Simulation summary

DFT (LDA) gives the (110) surface of MgO (Fm-3m) (14.9 Å film) (remark: doubtful: it includes the strain energy of another functional's geometry) an E_surf of 2.53 J m⁻². Experiment gives MgO (Fm-3m) a surface energy of 1.2 J/m² (experimental). r2SCAN+D3(BJ) predicts that an As-for-S substitution (site 3 of 5) in trigonal ordered MoS1.25Se0.75 (#156) (5% As doping) has a unit-cell parameter a of 3.227 Å, a c-axis lattice parameter of 24.98 Å, a mean distance between the dopant and its 3 nearest neighbours of 2.528 Å and a ΔV/V (per-atom volumes) of -0.195 %. PBE+D3 predicts that a neutral Na vacancy (4-fold site) in anticotunnite sodium sulfide (in the sulfur-rich limit, using a cell of 24 atoms) (remark: doubtful: it includes the strain energy of another functional's geometry) has a formation energy of 0.97 eV. PET-OMAD-S (machine-learned potential) gives an Y-for-Zr substitution (site 1 of 3) in monoclinic ordered Hf0.25Zr0.75S2 (#6) (1 out of 6) a substitution energy E_sub of -0.01 eV. PET-OMat-S+D3(BJ) (machine-learned potential) predicts that a neutral Te vacancy (3-fold site) in rhombohedral Sb2STe2 (#160) (35-atom cell, chemical potentials of the pure elements) has a formation energy of 1.39 eV. DFT-r2SCAN predicts that a neutral Ni vacancy (site 2 of 2) in NaLaNi4Si2 (P-6m2) (32-atom cell) has an electronic density of states near the Fermi level (within about 0.4 eV) of 0.597 states/eV per atom. WC gives the (100) surface of θ-Al2O3 (C2/m) (17.4 Å film) an ionization potential of 6.96 eV. HSE03 predicts that a neutral Se-on-S antisite defect in trigonal ordered W0.5Mo0.5S0.5Se1.5 (#156) (cell size N_atoms = 24) has a calculated largest Eg near the Fermi energy of 1.084 eV and a calculated electronic gap between occupied and empty levels of 1.084 eV. DFT-PBEsol predicts that a Mo-for-Mn substitution (next to 4 Co and 4 Mn) in inverse Heusler Mn2CoGe (#216) (1 out of 16) (remark: doubtful) has a substitution energy E_sub of 0.46 eV. PBE+D3(BJ) predicts that a neutral Se vacancy in orthorhombic ordered GaSe0.25S0.75 (#44) (cell size N_atoms = 32) has an average outward movement of the atoms coordinating the defect site of -0.131 Å and a maximum displacement of a host atom from its unrelaxed position of 0.415 Å. DFT-PBE gives ferroelectric LiNbO3 (R3c) an elastic modulus C44 of 47.40 GPa, a Poisson's ratio νH in the Hill approximation of 0.271, a polycrystalline P-wave velocity of 6.310 km s⁻¹, a polycrystalline transverse sound velocity of 3.535 km s⁻¹ and a Debye temperature from elastic wave velocities of 528.8 K. As measured, it has a C44 of 60.1 GPa (trigonal, single crystal, 293 K, ultrasonic), a Poisson's ratio of 0.25, a longitudinal speed of sound of 7.4 km/s, a transverse speed of sound of 3.777 km/s (trigonal, single crystal, 293 K, Hill average of single-crystal constants, adiabatic, resonance) and a Debye temperature of 503 K. DFT-PBE gives the (100) face of tetragonal ordered MgSn0.5Si0.5N2 (#82) (4.7 Å thick film) an average nearest-neighbor distance of 1.905 Å, a z_max − z_min of the slab's atomic positions of 2.558 Å and a min. internuclear distance of 1.751 Å. DFT-r2SCAN gives the (101) face of CuAl2-type chromium diantimonide (10.8 Å thick film) (remark: doubtful: it includes the strain energy of another functional's geometry) an E_surf of 0.47 J m⁻². DFT-r2SCAN predicts that a neutral Al-on-Ir antisite defect in B2 AlIr (#221) (cell size N_atoms = 32) has an average outward movement of the atoms coordinating the defect site of 0.043 Å and a maximum displacement of a host atom from its unrelaxed position of 0.050 Å. DFT-PBEsol gives a Mn-for-Cu substitution (next to 2 Al, 4 Co and 8 Cu) in tetragonal CoCu2Al (#99) (1 out of 16) an electronic density of states near the Fermi level (within about 0.4 eV) of 0.569 states/eV per atom, a spin polarization around the Fermi energy of -1.52 %, a net spin magnetisation per cell of 5.932 μ_B and a maximum atom-resolved spin moment of 3.131 μ_B. DFT (LDA) predicts that the (111) face of cubic yttrium hexaboride (YB6) (#221) (11.7 Å thick film) has an electronic density of states near the Fermi level (within about 0.2 eV) of 0.120 states/eV per atom.